{"formula": "Rh3La6Te", "sg": "P2_1/m", "xc": "DFT (r2SCAN)", "resistivity times mean free path along worst axis [×10⁻¹⁶ Ω m²]": 67.8}
{"formula": "Ga3AgLa", "sg": "I4mm", "xc": "DFT (r2SCAN)", "states at the Fermi level per eV per atom of its element (La 5d)": 0.50, "states at the Fermi level per eV per atom of its element (La 4f)": 0.084, "states at the Fermi level per eV per atom of its element (Ag 4d)": 0.053, "states at the Fermi level per eV per atom of its element (Ga 4s)": 0.051, "states at the Fermi level per eV per atom of its element (Ga 4p)": 0.23}
{"formula": "Cr3TeI7", "sg": "P3m1", "xc": "r2SCAN+U+rVV10", "mean Bader basin volume (Cr) [Å³]": 12.0, "mean Bader basin volume (Te) [Å³]": 37.8, "mean Bader basin volume (I) [Å³]": 40.8}
{"formula": "Ir3Ni13", "sg": "Amm2", "xc": "DFT (r2SCAN)", "elastic constant (C44) [GPa]": 155, "elastic constant (C55) [GPa]": 143, "elastic constant (C66) [GPa]": 147}
{"formula": "C14H2F10N2O2", "sg": "P2_1/c", "xc": "r2SCAN+rVV10", "electrons per atom (filled shells, N 2p)": 3.7, "band centre from the valence band top (filled shells, N 2p) [eV]": -5.80, "electrons per atom (filled shells, F 2p)": 5.2, "band centre from the valence band top (filled shells, F 2p) [eV]": -6.10}
{"formula": "PdRuNb2", "sg": "P4/mmm", "xc": "DFT (r2SCAN)", "permittivity at 633 nm (ε1)": -2.6, "permittivity at 633 nm (ε2)": 37}
{"formula": "MgGeB2O6", "sg": "C2/c", "xc": "DFT (r2SCAN)", "mean Bader basin volume (Mg) [Å³]": 4.4, "mean Bader basin volume (Ge) [Å³]": 6.4, "mean Bader basin volume (B) [Å³]": 1.2, "mean Bader basin volume (O) [Å³]": 12.3}
{"formula": "GdK3As2S8", "sg": "C2/c", "xc": "r2SCAN+rVV10", "gap slope with pressure [meV/GPa]": -55.8, "theoretical gap slope with log volume [eV]": 1.01, "theoretical least direct gap slope with log volume [eV]": 1.04, "log moment slope with log volume": 0.00, "hydrostatic bulk modulus [GPa]": 18.1}
{"formula": "Ba5Ge2Bi", "sg": "I4/mcm", "xc": "DFT (r2SCAN)", "electrons per atom (filled shells, Ba 5p)": 6.0, "band centre from the Fermi level (filled shells, Ba 5p) [eV]": -14.44, "electrons per atom (filled shells, Ge 4s)": 1.7, "band centre from the Fermi level (filled shells, Ge 4s) [eV]": -7.67, "electrons per atom (filled shells, Ge 4p)": 4.0, "band centre from the Fermi level (filled shells, Ge 4p) [eV]": -1.47}
{"formula": "CuInO(PO4)", "sg": "Pnma", "xc": "hybrid DFT (HSE06)", "sizes of the largest moments within atomic spheres (Cu) [μB]": 0.76}
{"formula": "PtSc2Si2", "sg": "P4/mbm", "xc": "DFT (r2SCAN)", "mean Bader charge (Sc) [e]": 1.50, "mean Bader charge (Pt) [e]": -1.95, "mean Bader charge (Si) [e]": -0.52}
{"formula": "Ag10Si4O13", "sg": "P-1", "xc": "r2SCAN shifted to the HSE06 gap", "refractive index at long wavelengths": 2.07, "electronic permittivity": 4.30, "refractive index at 589 nm": 2.21, "birefringence at long wavelengths": 0.016, "birefringence at 589 nm": 0.041, "onset of direct absorption at 1 per μm [eV]": 2.21}
{"formula": "AuZnBi", "sg": "Cmcm", "xc": "hybrid DFT (HSE06)", "theoretical band gap with spin-orbit coupling [eV]": 0.00}
{"formula": "WNa2F7", "sg": "C2/c", "xc": "r2SCAN+U shifted to the HSE06 gap", "theoretical onset above band gap [eV]": 0.68, "onset of direct absorption at 10 per μm [eV]": 5.86, "direct absorption at 589 nm [per μm]": 0.64, "efficiency of an ideal solar cell 0.5 μm thick by direct absorption [%]": 2.1}
{"formula": "V2RuTlO8", "sg": "C2/m", "xc": "DFT (r2SCAN)", "net magnetic moment [μB/atom]": 0.0}
{"formula": "RaFr2P2O6", "sg": "R-3m", "xc": "DFT (r2SCAN)", "electron density of states mass [m_e]": 0.48, "effective density of conduction states at 300 K [per cm³]": 8.4e+18, "distance to the next conduction band [eV]": 1.28, "hole mass [m_e]": 1.8, "hole density of states mass [m_e]": 3.4, "effective density of valence states at 300 K [per cm³]": 1.6e+20}
{"formula": "CoTl2Cl2F2", "sg": "C2/m", "xc": "r2SCAN+U+rVV10", "electron mass within layers [m_e]": 8.2, "electron density of states mass [m_e]": 11, "effective density of conduction states at 300 K [per cm³]": 9e+20, "distance to the next conduction band of its spin [eV]": 0.39, "hole mass [m_e]": 2.0, "hole mass within layers [m_e]": 1.6}
{"formula": "Mg7La3Ge4", "sg": "C2/m", "xc": "DFT (r2SCAN)", "absorption of a small sphere in water (400 to 700 nm) [μm²/μm³]": 13, "absorption of a small sphere in water (700 to 1350 nm) [μm²/μm³]": 4.6}
{"formula": "LiAg3O2", "sg": "Ibam", "xc": "DFT (r2SCAN)", "gap slope with pressure [meV/GPa]": 13.4, "theoretical gap slope with log volume [eV]": -1.06, "theoretical least direct gap slope with log volume [eV]": -1.06, "hydrostatic bulk modulus [GPa]": 79.0}
{"formula": "Cs2SeOF4", "sg": "Cmcm", "xc": "DFT (r2SCAN)", "nearest neighbours (Se–O) [Å]": 1.61, "nearest neighbours (Se–F) [Å]": 1.99, "nearest neighbours (Cs–F) [Å]": 2.97}
{"formula": "BiSiF7", "sg": "P2_1", "xc": "DFT (r2SCAN)", "energy above hull [meV/atom]": 0.0, "cohesive energy [eV/atom]": 4.51, "density [g/cm³]": 5.18, "formation energy with spin-orbit coupling [eV/atom]": -2.978}
{"formula": "VNbTi2", "sg": "F-43m", "xc": "DFT (r2SCAN)", "plasma frequency [eV]": 3.82, "rms Fermi velocity [×10⁵ m/s]": 3.52, "resistivity times mean free path [×10⁻¹⁶ Ω m²]": 12.5, "spin polarisation of current [%]": 42}
{"formula": "VPtS4", "sg": "P1", "xc": "r2SCAN+rVV10", "mean electron effective mass [m_e]": 1.30}
{"formula": "Ca5Mg4", "sg": "I4/mmm", "xc": "DFT (r2SCAN)", "formation energy [eV/atom]": 0.0}